Calculated properties

With DFT (PBEsol), we obtain for AlGaInAs3 in #8 an electron effective mass of 0.04 m0. Calculations on ordered Ge0.25Si0.75 in #8 (+0.5% uniaxial strain along [100]) with DFT-LDA (remark: doubtful) yield an electron effective mass of 0.27 m0. Calculations on Zn3Cd4MgO8 in #6 with DFT-LDA yield an electron effective mass of 0.09 m0. Calculations on AsGaSc2N4 in #6 with DFT-LDA yield an electron effective mass of 0.47 m0. Calculations on TiSi7C8 in #156 (-4.5% biaxial strain in the (0001) plane, other dimensions held) with DFT-LDA yield an electron effective mass of 1.73 m0. With WC, we obtain for PtNa2O3 in #70 (-2% biaxial strain in the (001) plane) an electron effective mass of 1.78 m0. With mBJ, we obtain for ZnHgSiSe2S2 in #81 (+3% biaxial strain in the (110) plane) an electron effective mass of 0.30 m0. With DFT (PBE), we obtain for W2MoO9 in Cmmm (+2% biaxial strain in the (001) plane) (remark: doubtful: the gap is so narrow that the bands may be inverted) an electron effective mass of 0.24 m0.